Computed values

## gaseous Ru(CO)3(NCMe), name: (acetonitrile)tricarbonylruthenium
ωB97M-V//ωB97X-D3(BJ) results
C 2p share of the extra electron's orbital in the rearranged anion: 48 %
O 2p share of the extra electron's orbital in the rearranged anion: 17 %
Ru 4d share of the extra electron's orbital in the rearranged anion: 13 %
C 2s share of the extra electron's orbital in the rearranged anion: 5 %
share of the extra electron's orbital in the rearranged anion that lies outside the free atoms' occupied shells: 8 %
root-mean-square radius of the extra electron's orbital in the rearranged anion: 2.3 Å